At the PBEsol level, ordered Zn0.25Cd0.75Se0.25Te0.75 (space group Pmm2, No. 25) shows a lowest optical phonon at the zone centre (negative if imaginary) of 29.99 cm⁻¹.

At the PBEsol level, CuGeP2 (space group I-42d, No. 122) (ε_biax = +2% in the (001) plane) shows a lowest optical phonon at the zone centre (negative if imaginary) of 97.26 cm⁻¹.

At the PBEsol level, Sn5Si3 (space group P-43m) shows a lowest optical phonon at the zone centre (negative if imaginary) of 49.38 cm⁻¹.

According to PBEsol, In2TlAl2Sb5 (space group Imm2, No. 44) (P = 1.5 GPa) has a lowest optical phonon at the zone centre (negative if imaginary) of 19.85 cm⁻¹.

According to EAM (force field), Ta2Pt (space group I4/mmm, No. 139) (remark: doubtful: it relaxed to a cell whose proportions differ from the given one's by over 8%) has a lowest optical phonon at the zone centre (negative if imaginary) of 56.27 cm⁻¹.

At the PBEsol level, Zr2InN (space group R-3m, No. 166) (using the Ti2InN cell parameters) shows a lowest optical phonon at the zone centre (negative if imaginary) of 127.9 cm⁻¹, a resistivity from phonons at 300 K (in the basal plane) of 13.58 μΩ cm, a resistivity from phonons at 300 K (along c) of 15.68 μΩ cm, an electron-phonon coupling constant λ of 0.251 and an electrons' mean free path at 300 K of 13.31 nm.

At the r2SCAN level, NaYRuH6 (space group F-43m, No. 216) (ε_biax = -2.4% in the (111) plane) shows a lowest optical phonon at the zone centre (negative if imaginary) of 168.7 cm⁻¹, a mean electronic relative permittivity of 4.967, a long-wavelength refractive index (mean over directions) of 2.229 and a birefringence (extraordinary less ordinary index) of -0.006.

According to PBEsol, BaLa3Al8 (space group P3m1, No. 156) has a lowest optical phonon at the zone centre (negative if imaginary) of 82.69 cm⁻¹, a resistivity from phonons at 300 K (in the basal plane) of 77.51 μΩ cm, a resistivity from phonons at 300 K (along c) of 66.30 μΩ cm, an electron-phonon coupling constant λ of 0.721 and an electrons' mean free path at 300 K of 2.705 nm.

According to r2SCAN, LuHfGe4 (space group Pm, No. 6) has a lowest optical phonon at the zone centre (negative if imaginary) of 83.57 cm⁻¹.

According to LDA, BeZn3S4 (space group P-43m) (+1.6% uniaxial strain along [001]) has a lowest optical phonon at the zone centre (negative if imaginary) of 96.25 cm⁻¹, a mean electronic relative permittivity of 5.989, a long-wavelength refractive index (mean over directions) of 2.447 and a birefringence (extraordinary less ordinary index) of 0.019.

According to r2SCAN, Ca3Sc4O9 (space group R-3) has a lowest optical phonon at the zone centre (negative if imaginary) of -218.6 cm⁻¹.

According to vdW-DF-cx, AgTeF6 (space group Fm-3m, No. 225) has a lowest optical phonon at the zone centre (negative if imaginary) of -56.83 cm⁻¹.